DFT results

## CaNi$_4$Au$_8$ in #12, neutral Ca on the Ni site, calculated in a cell of 26 atoms
DFT-PBEsol results
density of states N(E) averaged over approximately E$_F$ ± 0.4 eV: 0.680 states/eV per atom

## Ti8Al2C3N3 in P-3m1, O substituting for N (site 2 of 2), 11.1% O
mBEEF results
density of states N(E) averaged over approximately E$_F$ ± 0.4 eV: 0.327 states/eV per atom

## YAu2Si2 in I4/mmm, In substituting for Si, 1 in 10
HSE12 results
density of states N(E) averaged over approximately E$_F$ ± 0.4 eV: 0.207 states/eV per atom

## HfZr$_6$N$_7$ in #12, neutral N vacancy (site 2 of 4), calculated in a cell of 28 atoms
DFT-PBEsol results
density of states N(E) averaged over approximately E$_F$ ± 0.4 eV: 0.327 states/eV per atom

## Mg9Si5 in P63/m
optB88-vdW results
density of states N(E) averaged over approximately E$_F$ ± 0.4 eV: 0.086 states/eV per atom

## HfCoIn5 in P4/mmm, neutral Co vacancy, 28-atom cell
DFT-r2SCAN results
density of states N(E) averaged over approximately E$_F$ ± 0.4 eV: 0.450 states/eV per atom

## Y$_6$GeTe$_3$Se$_2$ in #12
DFT-PBEsol results
density of states N(E) averaged over approximately E$_F$ ± 0.4 eV: 0.400 states/eV per atom

## ScPtGa in #187
r2SCAN+SOC results
density of states N(E) averaged over approximately E$_F$ ± 0.4 eV: 0.534 states/eV per atom

## Sr$_3$Ag$_3$Zn$_7$Ga in #1, well-separated dopants
DFT-HSE06 results
density of states N(E) averaged over approximately E$_F$ ± 0.4 eV: 0.367 states/eV per atom

## CaPdIn$_5$ in #123, neutral In vacancy (12-fold site), calculated in a cell of 28 atoms
r2SCAN+SOC results
density of states N(E) averaged over approximately E$_F$ ± 0.4 eV: 0.363 states/eV per atom

## Rh2Ni5Al7 in P2/m, neutral Al vacancy (site 2 of 4), 28-atom cell
DFT-HSE06 results
density of states N(E) averaged over approximately E$_F$ ± 0.4 eV: 0.330 states/eV per atom

## Mg$_3$ZrCu$_8$ in #156, Co incorporated on the Cu sublattice (site 1 of 4), site fraction 1/24
HSE12s results
density of states N(E) averaged over approximately E$_F$ ± 0.4 eV: 0.364 states/eV per atom
spin polarization P close to the Fermi level: -0.42 %
cell spin magnetic moment: 1.959 Bohr magnetons
highest spin moment of any atom: 2.020 Bohr magnetons

## Ni9Al3C in P4/mmm, Pb substituting for Al (site 1 of 2), 8.33% Pb
DFT-PBEsol results
remark: doubtful: the average over energy may be far from the value at the Fermi level itself, and can even change the other way
density of states N(E) averaged over approximately E$_F$ ± 0.4 eV: 0.608 states/eV per atom

## TaPt3Se8 in P-3m1
DFT-r2SCAN results
density of states N(E) averaged over approximately E$_F$ ± 0.4 eV: 0.221 states/eV per atom

## Zr$_5$Si$_3$N in #162, neutral N vacancy, calculated in a cell of 54 atoms
r2SCAN+SOC results
density of states N(E) averaged over approximately E$_F$ ± 0.4 eV: 0.444 states/eV per atom

## Ti$_3$C$_2$Si MAX phase, Zn incorporated on the Ti sublattice (6-fold site), site fraction 1/24
DFT-r2SCAN results
density of states N(E) averaged over approximately E$_F$ ± 0.4 eV: 0.283 states/eV per atom